tetragonal Ti2CdN2 (P4mm, No. 99) was studied in GGA-PBE, where its crystallographic density D_x equals 4.721 g cm⁻³, its average nearest-neighbor distance equals 2.065 angstrom and its cell parameter a equals 3.925 angstrom.
Within GGA-PBEsol, CdZnIn4O8 (F-43m) (+1% biaxial strain in the (110) plane) is found to have a crystallographic density D_x of 6.782 g cm⁻³, an average nearest-neighbor distance of 2.128 angstrom, a smallest first-neighbour distance of zinc of 2.059 angstrom, a d_max from Zn to its first coordination shell of 2.080 angstrom and a strain component in the direction normal to (110) of -0.946 %.
rhombohedral Mo3Zr2N5 (R-3m, No. 166) was studied in LDA, where its crystallographic density D_x equals 8.645 g cm⁻³, its average nearest-neighbor distance equals 2.161 angstrom, its cell parameter a equals 3.114 angstrom, its unit cell dimension c equals 37.08 angstrom and its average distance from the Mo site to its 6 nearest neighbors equals 2.163 angstrom.
Within GGA-PBE, rhombohedral Y2Ni3SbCl (R3m, No. 160) is found to have a crystallographic density D_x of 6.390 g cm⁻³, an average nearest-neighbor distance of 2.512 angstrom, a cell parameter a of 5.543 angstrom and an average distance from the Sb site to its 3 nearest neighbors of 2.506 angstrom.